When the (11-20) facet of trigonal ordered In0.5Al0.5Sb in P3m1 (8.9 Å thin film) is calculated with DFT-PBEsol, the conduction band minimum below the vacuum level is 3.94 eV.

When the (11-20) facet of rhombohedral ordered Ga0.5Al0.5P in R3m (5.8 Å thin film) is calculated with RPBE, the conduction band minimum below the vacuum level is 5.00 eV.

When the (001) facet of B20 MnSi in P2_13 (6.8 Å thin film) is calculated with RPBE (remark: doubtful: it includes the strain energy of another functional's geometry), the surface energy σ is 1.88 J/m^2.

We ran DFT-PBEsol on the (010) facet of monoclinic CoPtCu5 in Cm (3.9 Å thin film) and found that its magnetic moment per atom is 0.30 μ_B/atom.

When a sheet of MoW2S3Te3 is calculated with PET-OMAD-S (machine-learned potential), the average two-dimensional elastic modulus E_2D is 112.3 N/m.

We ran PBEsol+D3(BJ) on a Zn dopant on a Bi site in a sheet of Bi2Te3 (Zn doping level: 12.5%) (remark: doubtful) and found that its WF is 5.37 eV.

We ran DFT-PBE on the (110) surface of zinc-blende GaSb in F-43m (8.8 Å film) and found that its conduction band minimum below the vacuum level is 4.02 eV. As measured, the (110) surface of GaSb (F-43m) has an electron affinity of 4.06 eV (single crystal, (110) face, photoelectric threshold minus gap).

When the (10-10) facet of hexagonal InAlO3 in P6_3/mmc (8.5 Å thin film) is calculated with PBEsol+D3, the valence band maximum below the vacuum level is 5.86 eV.

We ran DFT-PBEsol on the (100) surface of LiMnAs in P4/nmm (3.8 Å film) (remark: not the ground state) and found that its WF is 3.43 eV.

We ran PET-OMat-S (machine-learned potential) on Ta2NbC2Si in I4mm (remark: without LO-TO splitting) and found that its highest optical phonon frequency at Γ is 653 cm-1.

When the (10-11) facet of trigonal TiO2 in P3_221 (3.9 Å thin film) is calculated with DFT-PBEsol, the average nearest-neighbour interatomic distance is 1.864 angstrom, the vertical distance between the film's topmost and bottommost nuclei is 2.001 angstrom and the shortest nearest-neighbor distance is 1.860 angstrom.

We ran PBE+D4 on the (010) facet of orthorhombic ordered In0.2Al0.8As0.8Sb0.2 in Imm2 (8.2 Å thin film) and found that its valence band maximum below the vacuum level is 4.97 eV.

We ran rVV10 on monoclinic ordered Hf0.5Zr0.5Cl4 in P2 (remark: doubtful) and found that its effective mass of electrons is 5.81 m_e.

We ran TPSS on a free-standing 2D crystal of rhombohedral ordered In0.5Ga0.5Se in R3m (1-layer slab) (remark: doubtful: it includes the strain energy of another functional's geometry) and found that its formation energy is -0.54 eV per atom.

We ran PET-OMat-S (machine-learned potential) on a neutral Sb vacancy (site 2 of 2) in rhombohedral TiMnPd2Sb2 in R3m (24-atom supercell, elemental reference states) and found that its ΔE_f is 3.16 eV.

We ran HSE06@PBE on the (100) facet of tetragonal ordered AgIn0.5Ga0.5Se2 in I-4 (6.0 Å thin film) and found that its valence band maximum below the vacuum level is 6.18 eV.